Computed values

Compound	System	Method	Remark	Result
Al₂O₃ glass	reaction Al-O + H2O → Al-OH + H-O of one molecule with one Al-O bond, at one 1.72 Å bond picked for a low transition state, with the attacked Al bonded to 4 O, and the leaving O to 3 Al at angles of 127° and 148° to the bond, before the molecule comes	r²SCAN+rVV10	a learned potential made the glass	Bader charge of the attacked Al 2.48 e; Bader charge of the leaving O -1.66 e
AlN glass	reaction Al-N + H2O → Al-OH + H-N of one molecule with one Al-N bond, at one 1.86 Å bond picked for a low product, with the attacked Al bonded to 4 N, and the leaving N to 4 Al at angles of 94°, 101° and 139° to the bond, in the product	r²SCAN+rVV10	a learned potential made the glass; other bonds change too; the molecule falls apart with no barrier; the attacked bond doesn't fully break	Bader charge of the attacked Al 2.43 e; Bader charge of the leaving N -2.00 e; Bader charge of the molecule's O -1.59 e; Bader charge of the transferred H 0.36 e
Al₂SiO₅ glass	reaction Al-O + HF → Al-F + H-O of one molecule with one Al-O bond, at one 1.8 Å bond picked as typical, with the attacked Al bonded to 4 O, and the leaving O to 3 Al at angles of 123° and 127° to the bond, before the molecule comes	r²SCAN+rVV10	a learned potential made the glass	Bader charge of the attacked Al 2.50 e; Bader charge of the leaving O -1.66 e